First-principles data

| compound | case | method | remark | s-orbital spin population in the atom's PAW sphere [electrons] | atomic p spin population (PAW sphere) [electrons] | d-projected spin population within the atomic PAW sphere [electrons] |
|---|---|---|---|---|---|---|
| amorphous InGaZnO4 of low density (5.24 g/cm³) | Ga atom (neighbours O at 1.84, 1.84 and 1.88 Å; nearest metal Zn at 3.04 Å; 1.84 Å from the defect) with the most spin in its sphere at an O vacancy holding one H (charge 0; as H on metal; the missing O was bonded to 1 Ga and 2 Zn; nearest metals Ga at 1.8 Å, Zn at 1.9 Å, Zn at 2.1 Å, Zn at 2.8 Å and Zn at 3.8 Å) | LAK on r2SCAN geometries | a learned potential made the glass; it may ionize in a larger cell; this form is never the stable one in HSE06 | 0.069 | 0.067 | 0.006 |